Calculated properties

clean (10-10) surface of AlN, Al atom (in C4H10AlO; bonded to O and C, and to 2 N of the surface) of reacted AlMe2(OiPr) (split into C4H10AlO (on Al and N) and CH3 (on Al)), coverage 0.59 per nm²; PBEsol ΔSCF on r²SCAN+rVV10 geometries (remark: its lab check passed, but had no case like this; other products may be lower); Al 2p3/2 relative binding energy (substrate line set to zero): 1.35 eV
clean (0001) face of Al2O3 in the alpha phase, surface Al atom (bonded to 3 O, and to S of the adsorbate; 0.5 Å above the adsorbate-free surface's top heavy atom) beside intact adsorbed COS, coverage 0.73 per nm²; r²SCAN ΔSCF on r²SCAN+rVV10 geometries (remark: its lab check passed, but had no case like this); Al 2p3/2 relative binding energy (substrate line set to zero): 0.49 eV; Al 2p3/2 BE shift from the substrate line (initial-state part only): 0.29 eV; Al 2p3/2 XPS shift due to final-state effects, measured from the substrate's own peak: 0.20 eV